Simulation summary

r²SCAN gives Al1 Na1 Te2 (I-42d) a bulk modulus of 24 GPa.
HSE06 predicts that Mo5 Zr1 (Cmmm) has a bulk modulus of 241 GPa.
SevenNet-0 (machine-learned potential) gives Au2 Mg1 Zn6 (C2/m) a bulk modulus of 71 GPa.
Stillinger-Weber (force field) gives Cd2 Se1 Te3 Zn2 (Fmm2) a bulk modulus of 53 GPa.
PET-MAD-S 1.6+D3(BJ) (machine-learned potential) gives ordered Ge1.5Si1.5N4 (R3) a bulk modulus of 247 GPa.
PBEsol predicts that Fe1 Ru1 Si1 Zr1 (F-43m) has a bulk modulus of 229 GPa.
PET-OMat-S+D3(BJ) (machine-learned potential) predicts that Hf3 S7 Se1 Zr1 (P3m1) has a bulk modulus of 41 GPa.
EAM (force field) predicts that Co4Cu3Al (Cm) has a bulk modulus of 110 GPa.
r²SCAN predicts that F1 S1 Sc1 (P4/nmm) has a bulk modulus of 128 GPa.
PBEsol gives W2IrCo2Si4 (P3m1) a bulk modulus of 217 GPa.
PET-MAD-S 1.6 (machine-learned potential) gives Ra2Sr2SiGe (P-4m2) a bulk modulus of 29 GPa.
PBEsol predicts that Mo1 N4 Ti1 V2 (P-6m2) (same cell size and shape as V2MoCrN4) has a bulk modulus of 412 GPa.
PBEsol predicts that Ru3Pt (Imm2) has a bulk modulus of 333 GPa.
MACE-MPA-0 (machine-learned potential) gives Al1 La1 Pd1 (C2/m) a bulk modulus of 57 GPa.
PET-OMat-S (machine-learned potential) gives Cu1 Mn2 Zr3 (Cmmm) a bulk modulus of 120 GPa.
PBEsol gives Cr2 Mo5 (C2/m) a bulk modulus of 275 GPa.
SevenNet-0 (machine-learned potential) gives Ge1 O8 Si1 Ti2 (Pmma) a bulk modulus of 213 GPa.
PET-OMat-S (machine-learned potential) gives TiMn4Mo (F-43m) a bulk modulus of 205 GPa.
PET-OMat-S (machine-learned potential) gives Au1 Ca2 In4 Li1 (Amm2) a bulk modulus of 42 GPa.
r²SCAN gives Mg1 Pt2 (Fd-3m) (remark: doubtful) a bulk modulus of 174 GPa.
MACE-MPA-0 (machine-learned potential) gives Ge1 Si1 Ti1 Zr3 (P-6m2) a bulk modulus of 133 GPa.
MACE-MPA-0 (machine-learned potential) gives Fe1 Mn1 W1 Zn1 (F-43m) (same cell size and shape as WMnFeAl) a bulk modulus of 224 GPa.
MACE-MPA-0 (machine-learned potential) predicts that Al5 As5 In1 Sb1 (Cm) has a bulk modulus of 68 GPa.
MACE-MPA-0 (machine-learned potential) gives La1 Mg5 Sr4 (P4/mmm) a bulk modulus of 22 GPa.
r²SCAN gives ordered MgS0.25Te0.75 (R3m) a bulk modulus of 41 GPa.
WC gives As1 Cu3 (Pm-3m) a bulk modulus of 146 GPa.
PET-OMat-S (machine-learned potential) gives Mn1 Pt2 Ti1 (P4/mmm) a bulk modulus of 186 GPa.
PBEsol gives Ag3 Al1 Pd4 (I4/mmm) a bulk modulus of 160 GPa.
HSE06 gives Mg6SnSiNF (F-43m) a bulk modulus of 70 GPa.
PBEsol gives Pd1 Pt1 Rh6 (Cmmm) a bulk modulus of 284 GPa.
PET-OMat-S (machine-learned potential) predicts that Co1 Hf2 Pd9 (P4/mmm) has a bulk modulus of 164 GPa.
GFN1-xTB (tight binding) predicts that Al2 Ga2 N1 P3 (Cm) has a bulk modulus of 72 GPa.